Within LAK ΔSCF on r2SCAN geometries, a Zn atom (with a share of the trapped electrons; neighbours O at 1.97, 2.04 and 2.05 Å; nearest metal Ga at 2.50 Å; 4.31 Å from the defect) at interstitial H (charge -1; as a hydroxyl; nearest metals Ga at 2.2 Å, Zn at 2.3 Å, Ga at 2.7 Å, Ga at 2.7 Å and In at 3.0 Å) in a-InGaZnO4 (remark: not checked against measurements; a learned potential made the glass; metals trap two of the electrons, and in HSE06 such forms are almost never as stable as charge +1; without the cell's charged background, about 0.2 eV higher per unit of positive charge) is found to have an EB(Zn 2p) − ⟨EB(Zn 2p, defect-free film)⟩ of 0.09 eV.